Simulation summary

* SiO2 (amorphous, 4.1 surface OH per nm²), C atom (in a molecule with no bond to the surface; bonded to O and Co; one of 6 alike) of intact adsorbed dicobalt hexacarbonyl tert-butylacetylene, coverage 0.69 per nm²: PBEsol ΔSCF on r²SCAN+rVV10 geometries (remark: not checked against measurements; one small patch, and a learned potential made the glass; the surface is metastable, as it has a lower form; less sure, as electrons probably drifted into a level that the hole pulls down) core-level C 1s binding-energy shift (relative to C bonded to O and Co in gaseous CCTBA) -0.52 eV